{"compound": "(100) silicon with a 2×1 dimer reconstruction and every dimer atom singly H-terminated", "system": "etch step H2O2(g) → H2O (near the surface, with no covalent bond to it) + O (on a further Si and its neighbour Si), with the surface's Si-Si parted (the first reaction of H2O2 near the Si-Si dimer bond of (*Si)2(*SiH)SiH; biaxially strained by +2%), cell area 1.23 nm²", "method": "r2SCAN+rVV10", "remark": "not checked against measurements", "energy of adsorption before reaction (negative = favourable) [eV]": -0.31, "product energy minus the sum of the isolated reactant energies [eV]": -5.04}
{"compound": "α-cristobalite SiO2(101) with 4.9 single silanols per nm²", "system": "reaction Hf-O-H* + InMe3 → Hf-O-InMe2* + CH4 (next cycle's ligand exchange; following O-H* + HfCl4 → O-HfCl3* + HCl and then O-HfCl3* + H2O → O-HfCl2(OH)* + HCl and then O-HfCl2(OH)* + H2O → O-HfCl(OH)2* + HCl and then O-HfCl(OH)2* + H2O → O-Hf(OH)3* + HCl; the grafted Hf is bonded to one O and one OH of the surface), 1.63 nm² cell", "method": "rev-vdW-DF2//r2SCAN+rVV10", "remark": "not checked against measurements", "ΔE_ads before reaction (negative if bound) [eV]": -0.72, "reaction energy ΔE, separated reactants → separated products [eV]": -1.42, "energy change from the separated reactants to the separated products, at the energetically preferred site found [eV]": -1.55, "E(adsorbed products) − E(separated reactants), before desorption [eV]": -1.52, "desorption energy of the gaseous product [eV]": 0.09}